Calculated properties

N-doped 180° (010) domain wall (N on the O site) in the polar orthorhombic Pca2_1 phase of Hf<sub>0.5</sub>Zr<sub>0.5</sub>O<sub>2</sub>, tetragonal pattern preserved, polar layers aligned, layered cation ordering along c, charge state -1, defect at (0.25, 0.75, 0.25) in the nonpolar parent cell, 3-fold coordinated O site, one defect per 53 Å² of wall area
functional: LDA on r2SCAN+rVV10 geometries
remark: not checked against measurements; the wall slides freely from some places; the wall is held partway through a step, so it depends on the defects' spacing; uncorrected for its images' field, which can attract the wall
defect–domain-wall binding energy (positive = attractive): 0.375 eV

N in place of O at the 180° domain wall on (11-20) in R3c LiNbO3, the Y wall, charge -1, defect at (0.25, 0.625, 0.875) of the non-polar parent's rhombohedral cell, one defect per 82 Å² of wall
functional: r2SCAN on r2SCAN+rVV10 geometries
remark: not checked against measurements; the two domains differ here, though by symmetry they shouldn't; uncorrected for its images' field, which can attract the wall
defect–domain-wall binding energy (positive = attractive): 0.185 eV
abs(ΔE) between the two domains: 0.036 eV

Fe substituting for Ti at the head-to-tail 90° (101) domain wall in tetragonal PbTiO<sub>3</sub>, DW area 89 Å² per defect, defect charge state -1, frac. coords. (0.5, 0.5, 0.5) in the nonpolar parent cell
functional: HSE06 on r2SCAN+rVV10 geometries
remark: not checked against measurements; the periodic cell distorts the wall's potential step; uncorrected for its images' field, which can attract the wall
defect–domain-wall binding energy (positive = attractive): 0.054 eV
abs(ΔE) between the two domains: 0.006 eV

In_Al at the 180° (21-30) domain wall in wurtzite AlN, IDB* model, kink interval 2½ cells, step mechanism: kink motion, charge: 0, wall area per defect: 82 Å²
functional: LDA on r2SCAN+rVV10 geometries
remark: not checked against measurements
defect–domain-wall binding energy (positive = attractive): 0.015 eV
abs(ΔE) between the two domains: 0.000 eV

Si_Ga at the 180° (21-30) domain wall in wurtzite GaN, IDB* model, kink interval 2½ cells, step mechanism: kink motion, charge: +1, wall area per defect: 87 Å²
functional: PBEsol on r2SCAN+rVV10 geometries
remark: not checked against measurements; uncorrected for its images' field, which can attract the wall
defect–domain-wall binding energy (positive = attractive): 0.180 eV
abs(ΔE) between the two domains: 0.000 eV

Fe_Ga at the 180° (10-10) domain wall in wurtzite GaN, zigzag inversion domain boundary (IDB*), charge state q = 0, one defect per 99 Å² of wall
functional: r2SCAN+rVV10
remark: not checked against measurements
defect–domain-wall binding energy (positive = attractive): 0.073 eV
abs(ΔE) between the two domains: 0.000 eV

(Y_Zr, V_O) defect pair at the 180° domain wall parallel to (010) in the polar orthorhombic Pca2₁ phase of ZrO<sub>2</sub>, wall: locally Pbca with tetragonal pattern reversed and polar layers in register, charge: +1, defect positions: (0, 0, 0) and (0.25, -0.25, -0.25) in nonpolar parent cell, site: O (CN 3), wall area per complex: 54 Å²
functional: HSE06 on r2SCAN+rVV10 geometries
remark: not checked against measurements; the defect partly reverses its neighbours; the defect changes its form as the wall passes; a layer can be half reversed, so the wall's places are only nominal; uncorrected for its images' field, which can attract the wall
defect–domain-wall binding energy (positive = attractive): -0.065 eV

Si-doped 180° (100) domain wall (Si on the Zr site) in the polar orthorhombic Pca2_1 phase of ZrO<sub>2</sub>, wall without tetragonal-mode reversal or polar-layer shift, one q = 0 defect per 51 Å² of wall, located at (0, 0, 0) in the non-polar parent cell
functional: HSE06 on r2SCAN+rVV10 geometries
remark: not checked against measurements; the defect partly reverses its neighbours; the two domains differ here, though by symmetry they shouldn't; the wall slides freely from some places; the fixed cell favours places midway through a step
defect–domain-wall binding energy (positive = attractive): 0.262 eV